Crystal  Symmetry  Case  Theory  Remark  Specific surface energy [J m-2]
Mo₂W₃Ta₂ (0001) surface  R3̄m, no. 166  12.9-Å-thick slab  LDA  doubtful: it includes the strain energy of another functional's geometry  4.37